{"formula": "Hf2GaN", "sg": "P6_3/mmc", "case": "+1% strain applied along the [1-100] axis", "xc": "PET-OMat-S (machine-learned potential)", "lowest optical-branch frequency at the BZ center (negative for an imaginary mode) [1/cm]": 54.90}
{"formula": "Al4PAs2Sb", "sg": "P-42m", "xc": "r2SCAN", "lowest optical-branch frequency at the BZ center (negative for an imaginary mode) [1/cm]": 92.93, "lattice thermal conductivity (κxx + κyy + κzz)/3 at room temperature [W/m·K]": 46.78, "in-plane (⊥ c) lattice thermal conductivity at room temperature [W/m·K]": 45.74, "c-axis κ_lat at room temperature [W/m·K]": 48.88, "mean κ_lat of the monoisotopic crystal at room temperature [W/m·K]": 47.98}
{"formula": "In5NSb4", "sg": "I-4", "xc": "PBEsol", "lowest optical-branch frequency at the BZ center (negative for an imaginary mode) [1/cm]": 43.56}
{"formula": "Pt4S3Se5", "sg": "P3m1", "case": "+1% biaxial strain in the (0001) plane", "xc": "r2SCAN+D3(BJ)", "lowest optical-branch frequency at the BZ center (negative for an imaginary mode) [1/cm]": 24.55}
{"formula": "SiS2 (silicon disulfide)", "sg": "P3_221", "case": "under an applied pressure of 1.5 GPa", "xc": "PBEsol", "lowest optical-branch frequency at the BZ center (negative for an imaginary mode) [1/cm]": 64.85, "relative permittivity εr (electronic contribution, averaged over directions)": 6.542, "polarization-averaged long-wavelength refractive index": 2.558, "optical birefringence (extraordinary minus ordinary)": 0.175}
{"formula": "GaAl3As3Sb", "sg": "P3m1", "case": "-2.4% equibiaxial strain in (0001)", "xc": "GFN1-xTB (tight binding)", "lowest optical-branch frequency at the BZ center (negative for an imaginary mode) [1/cm]": -33.33}
{"formula": "Hf3Cu", "sg": "P4/mmm", "xc": "LDA", "lowest optical-branch frequency at the BZ center (negative for an imaginary mode) [1/cm]": 80.39}
{"formula": "NaCaLaBr6", "sg": "P3", "case": "on the lattice of NaSrLaBr6", "xc": "PBEsol", "lowest optical-branch frequency at the BZ center (negative for an imaginary mode) [1/cm]": 48.37, "relative permittivity εr (electronic contribution, averaged over directions)": 4.185, "polarization-averaged long-wavelength refractive index": 2.046, "optical birefringence (extraordinary minus ordinary)": 0.048}